DFT results

Task: estimate the r2SCAN+rVV10 result for PbSnTe4 (P3m1).
Answer: hyperbolic bandwidth 0.00 eV, C*_ab 1, L* colour parameter 92, a* (redness/greenness) -1, CIELAB yellow-blue coordinate b* 0.00 and smallest eigenvalue of the plasma frequency tensor 4.70 eV

Task: estimate the optB86b-vdW result for MgAl2Sb2Se4 (P-3m1).
Answer: crystallographic density D_x 4.38 g cm⁻³ and energy relative to the most stable decomposition products 55 meV atom⁻¹

Task: estimate the r2SCAN+rVV10 result for CsAgTe (P213).
Answer: cell volume per atom 36.9 Å³/atom

Task: estimate the r2SCAN+rVV10 result for KNi2Te2 (I4/mmm).
Answer: cell volume per atom 23.4 Å³/atom

Q: What does r2SCAN give for Ca2ZnSi3 (P-6m2)?
A: The cell volume per atom is 20.8 Å³/atom.

Task: estimate the HSE06 result for RbSn3SbTe5 (Cm).
Answer: calculated energy gap 0.37 eV

Q: What does r2SCAN+rVV10 give for PdNb2Se5 (C2/m)?
A: The cell volume per atom is 21.2 Å³/atom.

Task: estimate the r2SCAN, of the electrons alone, at long wavelengths result for Y2PtSe2 (R-3m).
Answer: optical birefringence 0.554 and index of refraction (n) 3.120

Task: estimate the HSE06 result for BaSnF4 (P4/nmm).
Answer: cell volume per atom 18.4 Å³/atom

Q: What does an independent-particle absorption spectrum (r2SCAN, shifted to HSE06's gap) give for Cs3Sn2Br9 (P3m1) (gap: HSE06, wavelength: 589, thickness: 50)?
A: The calculated energy of the absorption threshold above the fundamental gap is 0.15 eV, the optical constant n at 589 nm is 1.60 and the birefringence at 589 nm is 0.935.

Task: estimate the HSE06 result for BiAl(BO3)2 (C2).
Answer: net magnetic moment μ 0.00 μB per atom

Task: estimate the r2SCAN with spin-orbit coupling result for NaPb2SbS4 (C2).
Answer: single-axis share of the spin texture at the conduction band minimum in r²SCAN 100 %, spin splitting at the bottom of the conduction band with the r2SCAN meta-GGA 104 meV, single-axis spin fraction at the valence band edge in r²SCAN 92 %, VB-edge spin splitting Δ_v from r2SCAN 133 meV and r2SCAN Rashba coefficient α_R at the CBM 2.07 eV Å